Simulation summary

gas-phase reaction SeEt2 + HF → SeEtF + C2H6
functional: transition-state theory on PBE0-D3(BJ)
remark: not checked against measurements; the barrier from the reactants' complex may be much higher
log10 of the rate per molecule in s⁻¹ under 100 Pa of the co-reactant (200 °C): -28.1
log10 of the rate per molecule in s⁻¹ under 100 Pa of the co-reactant (300 °C): -22.6
log10 of the rate per molecule in s⁻¹ under 100 Pa of the co-reactant (400 °C): -18.7

reactant complex of the gas-phase reaction Mo(cyclo[CH2CHCHCHCHCHCH])(CO)2 + Si(OH)2(OSiH3)2 → MoH(cyclo[CH2CHCHCHCHCHCH])(OSi(OH)(OSiH3)2)(CO)2, singlet; second reactant: a molecular model of a geminal silanol; surface modeled: silica
functional: ωB97X-D3(BJ)
H-O distance (bond that the reaction breaks): 0.96 Å
H-O Mayer bond order (bond that the reaction breaks): 0.93
Mo-H distance (bond that the reaction forms): 4.63 Å
Mo-H Mayer bond order (bond that the reaction forms): 0.00
Mo-O distance (bond that the reaction forms): 4.58 Å
Mo-O Mayer bond order (bond that the reaction forms): 0.00

gas-phase reaction Zr(NH2)2(NMe2)2 → Zr(NH2)(NMe2)2 + NH2
functional: a collision-limit estimate on ωB97M-V//PBE0-D3(BJ)
remark: not checked against measurements
log10 of an upper bound on the high-pressure rate constant in s⁻¹ (200 °C): -28.3
log10 of an upper bound on the high-pressure rate constant in s⁻¹ (300 °C): -20.4
log10 of an upper bound on the high-pressure rate constant in s⁻¹ (400 °C): -14.8

RuAl (Pm-3m, no. 221), suspended (110)-oriented film, 2.32 nm in thickness,, 11 atomic layers thick, [1-10] transport direction, T = 300 K
functional: PBEsol on rescaled r²SCAN geometries
remark: not checked against measurements; functionals differ widely on its moments
ballistic conductance per width: 27.9 G₀/nm
ballistic conductance per cross-sectional area: 0.935 ×10¹⁵ S/m²
ratio to the bulk's ballistic conductance per area: 0.683
ratio to the bulk's conductivity (at the same constant relaxation time): 0.563

SiCl4 adsorbate on (2×1)-reconstructed diamond(100) terminated by one H per surface dimer atom, non-dissociative adsorption, θ = 0.99 nm⁻²
functional: RPA@PBEsol//r²SCAN+rVV10
remark: not checked against measurements
adsorption energy (negative if bound): -0.27 eV

N(CH3)3 loss from AlH(N(CH3)3)* to give AlH* + N(CH3)3* on molybdenum (110)
functional: r²SCAN+rVV10//rev-vdW-DF2
remark: this method puts whole depositions too far uphill
reaction energy (each species adsorbed separately): 0.53 eV

TiSi2 (Fddd, no. 70), isolated [001] wire in vacuum, 0.79 nm in diameter,, bulk lattice parameters ordered a < b < c, periodic unit Ti10Si20 with 30 atoms
functional: PBEsol on rescaled r²SCAN geometries
remark: not checked against measurements; partly reconstructed from the ideal cut
excess energy over the bulk crystal (0 K): 0.949 eV/atom
excess energy per nominal surface area (0 K): 2.17 J/m²

Si(100)-(2×1) passivated with one H per dimer atom (two per dimer), etch step (*O)2(*SiH)SiH + HCl(g) → (*O)2SiHCl + *SiH2 (HCl breaking the Si-Si dimer bond; O inserted in two of its back bonds), simulation cell with a 1.18 nm² cross-section parallel to the surface
functional: r²SCAN+rVV10
remark: not checked against measurements
adsorption energy before reaction (negative if bound): -0.12 eV
reaction energy (from the separated reactants to the product): -1.51 eV

Cl-terminated Si0.5Ge0.5(100)-(2×1) (one Cl per dimer atom), reaction Cl* + SiH2Cl2 → H* + SiHCl3, 1.22 nm² periodic slab, gas held at 10 Pa
functional: transition-state theory on r²SCAN+rVV10
remark: this method missed its lab check on sticking probabilities; one random arrangement of the alloy
log10 of the net rate per site in s⁻¹, ignoring competing reactions (150 °C): -14.0
log10 of the net rate per site in s⁻¹, ignoring competing reactions (250 °C): -11.4
log10 of the net rate per site in s⁻¹, ignoring competing reactions (350 °C): -9.5
log10 of the net rate per site in s⁻¹, ignoring competing reactions (450 °C): -8.2

amorphous HfO2 with 6.7 OH per nm², reaction [C5H7O2]* + HfCp(NMe2)3 → NMe2* + [C5H7O2]Hf(C5H5)(NMe2)2* (HfCp(NMe2)3 = (cyclopentadienyl)tris(dimethylamido)hafnium) at a full inhibitor layer of acetylacetone (enol) (bound by Hacac + OH* → C5H7O2* + H2O; 3.3 per nm²), less one molecule per cell,, 1.19 nm² cell
functional: optB88-vdW//r²SCAN+rVV10
remark: not checked against measurements; one patch of a glass that a learned potential made; other bonds change too
reaction energy (from the separated reactants to the adsorbed products): -0.31 eV

amorphous indium gallium zinc oxide with an atomic ratio of In:Ga:Zn = 3:1:1, O atom (bonded to 2 In and 2 Zn; 3.07 Å from the defect) at interstitial H (charge +1; as a hydroxyl; nearest metals In at 2.5 Å, Zn at 2.6 Å, In at 2.8 Å, In at 2.8 Å and Zn at 2.8 Å)
functional: HSE06 on r²SCAN geometries
remark: such values missed their lab check; a learned potential made the glass; includes a lasting rearrangement of the glass
quadrupole coupling C_Q of ¹⁷O: 3.57 MHz

a-InGaZnO4 functionalized with OH at 6.9 groups/nm², Cl atom (bonded to In; accepting an H bond from O; one of 2 alike) of intact adsorbed InCl3, surface coverage 0.86 nm⁻²
functional: PBEsol ΔSCF on r²SCAN+rVV10 geometries
remark: its lab check passed, but had no case like this; one small patch, and a learned potential made the glass; the surface is metastable, as it has a lower form; partly dissociated, with a bond stretched by over 18%; a bond of the surface opens
core-level Cl 2p3/2 binding energy (from the vacuum level of the adsorbate-free surface, calibrated to one measured line): 203.62 eV